DFT results

crystal	system	theory	remark	adsorbate-induced VL shift vs. the surface before adsorption [eV]
hydroxylated α-cristobalite SiO2(101) (single silanols, 4.9 OH/nm²)	reacted Ga(NMe2)3 (turned into C6H19GaN3 (with H from the slab, on O)), coverage 0.61 per nm²	r2SCAN on r2SCAN+rVV10 geometries	other products may be lower	-0.80